Calculated properties

In4Ga3P6Sb in R3m was studied in hybrid DFT (HSE06) (remark: doubtful: it includes the strain energy of another functional's geometry), where its E_form equals -0.33 eV per atom.

Within WC, AgPS in Pnma, #62 (+3% shear strain between [010] and [100]) is found to have an E(ε) − E(0) of -0.124 meV atom⁻¹ and a shear stress τ of -0.023 GPa.

SbAlO3 in R3m, #160 was studied in Hartree-Fock, where its photon energy at which the absorption coefficient reaches 10 μm⁻¹ equals 11.24 eV, its R(589 nm) equals 7.080 %, its refractive index n (λ = 589 nm) equals 1.725, its extinction coefficient at 589 nm equals 0.000, its refractive index n (λ = 193 nm) equals 1.823 and its extinction coefficient at 193 nm equals 0.000.

Al3PAs2 in I-4m2, #119 was studied in DFT (PBEsol), where its static dielectric constant κ equals 11.2.

Hg2Sn2AsSb3 in Cm, #8 was studied in hybrid DFT (HSE06) (remark: doubtful: it includes the strain energy of another functional's geometry), where its E_form equals 0.01 eV per atom.

Within DD-r²SCANH, LaAlSiO5 in C2/c, #15 is found to have a calculated minimum direct band gap of 8.329 eV and a median of the optical transition energies of 15.04 eV.

Within rSCAN, BiCo2F9 in P321, #150 is found to have an electronic density of states near the Fermi level (within about 0.4 eV) of 0.521 states/eV per atom, a spin polarisation in the vicinity of the Fermi level of -96.60 % and a highest spin moment of any atom of 3.217 μ_B.

Within DFT (r2SCAN), Y5Mo2O12 in C2/m, #12 (+1.5% uniaxial strain along [100]) is found to have a calculated energy band gap of 0.41 eV.

Within LAK, In2Ga3P4Sb in Cm, #8 (-1.2% uniaxial strain along [010]) is found to have a calculated energy band gap of 1.41 eV.

Within MACE-MPA-0 (machine-learned potential), HfScAl in P6_3/mmc, #194 is found to have an atomic volume of 20.4 A^3/atom.

Hf2Ta2Se7Te in Pm, #6 was studied in rev-vdW-DF2, where its electronic density of states near the Fermi level (within about 0.4 eV) equals 0.400 states/eV per atom.

Sr2Ga2Bi in Cmmm, #65 (+2% biaxial strain in the (001) plane) was studied in HSEsol+SOC, where its electronic density of states near the Fermi level (within about 0.2 eV) equals 0.447 states/eV per atom, its E(ε) − E(0) equals 5.706 meV atom⁻¹ and its ⟨σ_∥⟩ (tension positive) equals 1.468 GPa.

Na2MnF6 in P-31m, #162 was studied in PET-OMat-S (machine-learned potential) (remark: without LO-TO splitting), where its highest phonon wavenumber at q = 0 (without LO–TO splitting) equals 567 cm^-1.

Within vdW-DF3-opt2, Cs3VTe4 in I-43m, #217 is found to have an orientationally averaged effective hole mass (harmonic average) of 0.948 mₑ.

Within TM, Mo3S5Te in P3m1, #156 is found to have an electronic density of states near the Fermi level (within about 0.2 eV) of 0.371 states/eV per atom.

Ce2TiO6 in P-3m1, #164 was studied in optB86b-vdW (remark: doubtful), where its conduction-band effective mass equals 4.04 mₑ.

Mg2Co2Si3 in C2/m was studied in BLYP (remark: doubtful: it includes the strain energy of another functional's geometry), where its E_form equals -0.23 eV per atom.

CaYB2S6 in R-3, #148 (at 2 GPa) was studied in DFT (PBEsol), where its atomic volume equals 21.3 A^3/atom.

SiSe2 in P21/c (-3% uniaxial strain along [010]) was studied in hybrid DFT (HSE06), where its d_max from Se to its first coordination shell equals 2.297 angstrom and its ⟨ε_⊥⟩ equals 1.348 %.

Within DFT (PBEsol), La3Cu4Si4 in I-43m, #217 is found to have an E_form of -0.44 eV per atom.

Within EAM (force field), TiW2Al5 in P4/mmm, #123 (-0.5% uniaxial strain along [110]) is found to have an atomic volume of 17.0 A^3/atom.

Within DFT (r2SCAN), Sr2TeSe in P4/mmm, #123 is found to have an atomic volume of 30.9 A^3/atom.

Within HLE17, PbReF6 in R-3, #148 (remark: doubtful) is found to have an orientationally averaged effective hole mass (harmonic average) of 3.222 mₑ.

Re3PtS4Te4 in R3m was studied in MACE-MPA-0 (machine-learned potential), where its compression modulus equals 44 GPa.

Within DFT (PBEsol), MoCo4Pt in F-43m, #216 (+1% biaxial strain in the (001) plane) is found to have an E(ε) − E(0) of 3.165 meV atom⁻¹ and a ⟨σ_∥⟩ (tension positive) of 4.290 GPa.

Ba3NiO4 in R-3c, #167 was studied in DFT (PBEsol), where its E_form equals -2.23 eV per atom.

Within GW (G0W0@r²SCAN), ZrSnPt2Se8 in P1 (-1% biaxial strain in the (001) plane) is found to have a calculated energy band gap of 1.10 eV.

Within DFT (PBEsol), MnTiCl6 in R-3, #148 is found to have a total magnetic moment per atom of 0.62 μ_B/atom.

Within DFT (r2SCAN), C7H10O5 in P1, #1 (remark: doubtful) is found to have a conduction-band effective mass of 4.85 mₑ.

Within DFT (PBEsol), Ta5AgIn4 in P4/mmm is found to have an E_form of 0.21 eV per atom.

Within DFT (PBEsol), WSn2 in Fddd, #70 is found to have an electronic density of states near the Fermi level (within about 0.4 eV) of 0.452 states/eV per atom, a Voigt–Reuss–Hill shear modulus of 80.21 GPa, a Young's modulus (Voigt–Reuss–Hill average) of 201.9 GPa, a Poisson's ratio (Voigt–Reuss–Hill average) of 0.259, a polycrystalline longitudinal sound velocity of 4.655 km s⁻¹ and a transverse elastic wave velocity in the polycrystal of 2.655 km s⁻¹.

Y2ScZn6Al6 in Fmmm (+2.4% uniaxial strain along [001], other dimensions held) was studied in DFT-LDA, where its electronic density of states near the Fermi level (within about 0.4 eV) equals 0.299 states/eV per atom.